Formula  System  Functional  Remark  Smallest-magnitude principal value of the ²⁹Si hyperfine tensor [MHz]  ²⁹Si A-tensor principal component of second-largest magnitude [MHz]  Largest-magnitude principal component of A(²⁹Si) [MHz]
4H-SiC  vanadium dopant on a Si site paired with a S dopant on a C site, 4H polytype, charge +1, spin 1, on the quasi-cubic site of C and the quasi-cubic site of Si, about C3v symmetry, nucleus: Si with 3 C at 1.84 to 1.85 Å and 1 S at 2.18 Å, 3.73 Å from the atom with the most spin, mean of 3 alike  HSE06 hybrid DFT  the isotropic part lacks core polarization  -4.25  -4.40  -6.74